Computed values

formula  case  theory  remark  transition-state energy above the adsorbed reactants [eV]  TS energy relative to isolated reactants [eV]  activation barrier for the reverse reaction, starting from the adsorbed products [eV]  effective barrier with desorption included (largest climb from any state to a later one along the reaction path) [eV]
(101) surface of α-cristobalite SiO₂ with 4.9 Q³ silanols per nm²  reaction Zr-O-H* + Sn(NMe2)4 → Zr-O-Sn(NMe2)3* + HNMe2 (next cycle's ligand exchange; following O-H* + ZrCl4 → O-ZrCl3* + HCl and then O-ZrCl3* + H2O → O-ZrCl2(OH)* + HCl and then O-ZrCl2(OH)* + H2O → O-ZrCl(OH)2* + HCl and then O-ZrCl(OH)2* + H2O → O-Zr(OH)3* + HCl; the grafted Zr is bonded to one O and one OH of the surface), 1.63 nm² cell  r2SCAN+rVV10  this method missed its lab check on barriers; a barrierless path may exist  0.03  -1.66  0.74  1.20